{"formula": "orthorhombic GaIn3P2As2", "sg": "Amm2", "case": "+2.25% shear, axes [100] and [010]", "xc": "r2SCAN", "energy difference ΔE with respect to the unstrained lattice [meV per atom]": 0.943, "shear stress component [GPa]": 0.523}